Simulation summary

Al$_{5}$AsSb$_{4}$ (space group No. 160) | DFT-PBEsol | hole mass (harmonic mean over directions): 0.182 m_e
SrMg2CaH8 (space group P-3m1) | optB88-vdW (remark: doubtful) | hole mass (harmonic mean over directions): 1.716 m_e